Compound & Space group & Case & Theory & Remark & Result \\
\hline
AgAuS & Fddd & - & DFT (r2SCAN) & - & optical permittivity ε$_{opt}$ 9.02; lowest zone-centre optical mode frequency -38 cm-1; highest Γ-point phonon frequency including LO–TO splitting 355 cm-1 \\
LiAsTe$_2$ & R$\bar{3}$m & - & DD-RSH-CAM with spin-orbit coupling & - & calculated energy gap 1.07 eV \\
Pb$_2$InNb$_3$O$_{10}$ & Pmc2$_1$ & - & DFT (r2SCAN) & - & DOS effective mass of electrons m$_{de}$ 1.76 m_e; m*$_e$ along the lightest axis 0.45 m_e; energy of the next band above the CBM at the same k-point, relative to the CBM 0.00 eV; hole DOS mass 4.56 m_e; hole effective mass in the lightest direction 3.46 m_e; energy separation to the next band at the valence band maximum 1.19 eV \\
BaMgGa$_3$ & I$\bar{4}$m2 & - & DFT (r2SCAN) & - & volume 23.7 Å³/atom \\
Ba$_3$Sc$_2$O$_5$Cl$_2$ & I4/mmm & temperature: 300 & Boltzmann equation in r²SCAN & - & lattice thermal conductivity (κ$_{xx}$ + κ$_{yy}$ + κ$_{zz}$)/3 at 300 K in r2SCAN 3.88 W/(m K); minimum over directions of the lattice thermal conductivity κ$_l$ at 300 K from r2SCAN Boltzmann transport 1.23 W/(m K); r2SCAN Boltzmann-transport lattice thermal conductivity anisotropy (highest/lowest direction) at 300 K 4.25; average phonon broadening relative to mode frequency at 300 K from the BTE with the r2SCAN functional 2.3 %; off-diagonal share of the lattice thermal conductivity at 300 K from r2SCAN Boltzmann transport 6 % \\
TmZn$_2$ & Imma & - & DFT (r2SCAN) & 4f levels left out & calculated energy gap 0.00 eV \\
Mg$_3$Co$_2$O$_6$ & C2/m & - & DFT (r2SCAN) & - & volume 9.2 Å³/atom \\
LaBN$_2$ & R$\bar{3}$m & temperature: 300 & Boltzmann equation in r²SCAN & - & lattice thermal conductivity (κ$_{xx}$ + κ$_{yy}$ + κ$_{zz}$)/3 at 300 K in r2SCAN 16.6 W/(m K); minimum over directions of the lattice thermal conductivity κ$_l$ at 300 K from r2SCAN Boltzmann transport 15.45 W/(m K); r2SCAN Boltzmann-transport lattice thermal conductivity anisotropy (highest/lowest direction) at 300 K 1.23; average phonon broadening relative to mode frequency at 300 K from the BTE with the r2SCAN functional 1.4 %; off-diagonal share of the lattice thermal conductivity at 300 K from r2SCAN Boltzmann transport 1 % \\